Calculated properties

cubic boron arsenide, niobium substituting for boron
functional: r2SCAN meta-GGA
distance from the Nb atom to its nearest neighbour, As (charge +2): 2.34 Å
displacement of the Nb atom from the lattice site (charge +2): 0.97 Å
distance from the Nb atom to its nearest neighbour, B (charge +1): 2.17 Å
displacement of the Nb atom from the lattice site (charge +1): 1.97 Å
distance from the Nb atom to its nearest neighbour, B (charge -1): 2.13 Å
displacement of the Nb atom from the lattice site (charge -1): 2.00 Å